| Crystal | Symmetry | Theory | Result |
|---|---|---|---|
| AuAlSeS | #8 | HSE | average bond length from S to its 4 closest atoms 2.391 angstrom; average bond length from Se to its 4 closest atoms 2.507 angstrom |
| Cd3Zn3Te3SSe2 | Cm | HSE | average bond length from S to its 4 closest atoms 2.476 angstrom; average bond length from Te to its 4 closest atoms 2.728 angstrom |
| Ag4Hg2Sn2SOTe6 | #8 | r²SCAN | average bond length from S to its 4 closest atoms 2.571 angstrom; average bond length from O to its 4 closest atoms 2.509 angstrom |